formula, space group, observed, theory, remark, result
LaCrS3, Pnma, -, r2SCAN+rVV10, -, ΔHf -1.83 eV atom⁻¹
calcium beryllium nitride CaBe2N2, "P-3m1, No. 164", -, r2SCAN, -, crystallographic density Dx 3.14 g/cc; formation energy with respect to competing phases 93 meV/atom; cohesive energy per atom 5.03 eV atom⁻¹
titanium cadmium boride Ti2CdB2, "P6_3/mmc, No. 194", -, r2SCAN, -, ΔHf -0.68 eV atom⁻¹
chromium rhenium boride CrReB, "Cmc2_1, No. 36", -, r2SCAN, -, magnetization M 0.10 μB/atom
Mn-Pd-Pt compound MnPdPt, "P4/mmm, No. 123", -, r2SCAN, -, mean atomic volume 14.8 Å^3/atom
barium cobalt manganese oxide Ba2CoMnO6, "C2/m, No. 12", -, r2SCAN+U, -, mean atomic volume 12.8 Å^3/atom
U3P3S, P21/m, -, r2SCAN, -, largest atomic magnetic moment 2.29 μB; unsigned degree of spin polarisation at EF 60 %
Cs2KAgF6 double perovskite, -, -, PBE, -, largest atomic magnetic moment 0.88 μB; μ_0M_s 0.00 T; magnetic energy difference ΔE = E_other − EFM (lowest-energy other order) -4 meV per magnetic atom
lithium gallium oxide LiGaO2, "Pna2_1, No. 33", "density = 4.19 g/cm³ (orthorhombic, class 2mm)", r2SCAN, -, crystallographic density Dx 4.21 g/cc; formation energy with respect to competing phases -87 meV/atom; cohesive energy per atom 4.74 eV atom⁻¹
sodium gadolinium chloride Na3GdCl6, "P2_1/c, No. 14", -, r2SCAN+rVV10, the magnetic order is undecided, largest atomic magnetic moment 6.94 μB; μ_0M_s 0.33 T; magnetic energy difference ΔE = E_other − EFM (lowest-energy other order) 0.0 meV per magnetic atom
Li11Co6O16(O2), "P1, No. 1", -, r2SCAN+U, the magnetic order is undecided, largest atomic magnetic moment 0.92 μB; μ_0M_s 0.00 T
YRh4Be4, P4/nmm, -, "the learned potential PET-MAD, at its own relaxed structure and not DFT's", -, volume V after geometry optimisation with a machine-learned force field 12.88 Å^3/atom; MLIP formation energy (MLIP-relaxed structures) -0.629 eV atom⁻¹; energy relative to competing phases from a machine-learning potential at its own optimized geometries 64 meV/atom
iron hafnium germanide Fe2HfGe, "Fm-3m, No. 225", -, r2SCAN, -, computed Eg 0.54 eV
Sr2Mn2CuP2N, Immm, -, r2SCAN, -, crystallographic density Dx 4.75 g/cc; cohesive energy per atom 4.01 eV atom⁻¹
half-Heusler ScNiBi, F-43m, -, r2SCAN, -, crystallographic density Dx 8.67 g/cc; formation energy with respect to competing phases -142 meV/atom; cohesive energy per atom 4.36 eV atom⁻¹
actinium iridium beryllium boride AcIr2BeB, "Fdd2, No. 43", -, PBE, -, mean atomic volume 16.8 Å^3/atom
yttrium iron nitride YFe2N2, "P-3m1, No. 164", -, r2SCAN, -, magnetization M 1.40 μB/atom
Ba2La2Mn4O11, Pmmm, -, r2SCAN+U, -, largest atomic magnetic moment 3.28 μB; μ_0M_s 0.00 T; unsigned degree of spin polarisation at EF 0.0 %; magnetic energy difference ΔE = E_other − EFM (lowest-energy other order) -11 meV per magnetic atom
LaPt3Be2, P6/mmm, -, r2SCAN, -, magnetization M 0.00 μB/atom
rubidium cadmium scandium fluoride RbCdScF6, "F-43m, No. 216", -, r2SCAN, -, crystallographic density Dx 3.88 g/cc; cohesive energy per atom 4.64 eV atom⁻¹
Ac2MnVO6, R-3, -, r2SCAN+rVV10, -, magnetization M 0.60 μB/atom
low-temperature Li3AsO4, -, "formation enthalpy = -1702.4 kJ/mol, or -2.2055 eV/atom (298 K)", PBE, -, ΔHf -1.93 eV atom⁻¹
potassium niobium oxide KNb4O6, "P4/mmm, No. 123", -, r2SCAN, -, B0 197 GPa
KY2SbTe2, "P-3m1, No. 164", -, r2SCAN, -, crystallographic density Dx 4.88 g/cc; formation energy with respect to competing phases 7 meV/atom; cohesive energy per atom 4.27 eV atom⁻¹